Calculated properties

## NbRu$_{2}$Pt (space group C2/m, monoclinic)
vdW-DF3-opt1 results
N(E) within ~0.4 eV of E$_{F}$: 0.736 states/eV per atom

## Sr$_{2}$PbS$_{3}$ (space group P$\bar{3}$m1, trigonal)
PET-MAD-S 1.6 (machine-learned potential) results
isotropic shear modulus μ (Hill approximation): 33.28 GPa
E$_{VRH}$: 82.61 GPa
C11: 94.90 GPa
C12: 28.43 GPa
C13: 36.77 GPa
C33: 85.16 GPa